Formula  Case  Method  Remark  Relative Gibbs energy of the post-reaction complex (25 °C, separated reactants as zero) [kJ/mol]
attack of H3PO4(aq) that breaks the Si–N bond of Si(NH2)(OH)2-N(SiH3)2 (a cluster representing silicon nitride)  3 extra explicit H2O, [etchant] = 1 M, associative pathway  PBE0-D3(BJ)/SMD//B3LYP-D4  this method missed its lab check  -29.5
the aqueous cleavage of the Ge-Si bond of Ge(SiH3)(OH)2-SiH3 (a cluster model of SiGe) by F⁻  4 further explicit waters, etchant at 1 mol/L, associative path  ωB97M-V/C-PCM//B3LYP-D4  this method missed its lab check  -7.8
HF2⁻ attack on a Si(OH)F2-OSi(OH)3 cluster representing SiO2 with Si–O bond rupture in aqueous medium  3 extra explicit H2O, [etchant] = 1 M, associative pathway  r2SCAN-D4/SMD//B3LYP-D4  this method missed its lab check  -32.5
HF2⁻ attack on an In(OH)2(H2O)-NHIn(OH)2(H2O) cluster representing InN with In–N bond rupture in aqueous medium  3 additional explicit water molecules, 1 M etchant, pathway in which the metal first binds the incoming group  r2SCAN-D4/SMD//B3LYP-D4  this method missed its lab check; includes the metal's uptake of water; the metal may hold too few waters; forms with a further bridge, which can be much lower, were left out  -56.7
Sn–O bond cleavage in Sn(OH)3-OSn(OH)3 (SnO2 cluster model) by two HF molecules in aqueous solution  explicit solvation by 3 extra waters, 1 molar etchant in preassociated form, bond from metal to entering group formed first  r2SCAN-D4/SMD//B3LYP-D4  this method missed its lab check; includes the metal's uptake of water; the metal may hold too few waters; forms with a further bridge, which can be much lower, were left out  -131.1
the aqueous cleavage of the Si-N bond of Si(OH)3-NHSiH3 (a cluster model of silicon nitride) by NH2OH (by its O)  3 further explicit waters, etchant at 1 mol/L, associative path  PBE0-D3(BJ)/SMD//B3LYP-D4  this method missed its lab check  -2.2
Ta–O bond cleavage in TaO(OH)2-OTaO(OH)2 (a cluster model of Ta2O5) by HF together with H3O⁺ in aqueous solution  explicit solvation by 3 extra waters, 1 molar etchant in preassociated form, bond from metal to entering group formed first  r2SCAN-D4/SMD//B3LYP-D4  this method missed its lab check; includes the metal's uptake of water; the metal may hold too few waters; forms with a further bridge, which can be much lower, were left out  -88.9
HF2⁻ attack on a Si(NH2)3-CH2SiH3 cluster representing SiCN with Si–C bond rupture in aqueous medium  3 extra explicit H2O, [etchant] = 1 M, associative pathway  r2SCAN-D4/SMD//B3LYP-D4  this method missed its lab check  -112.4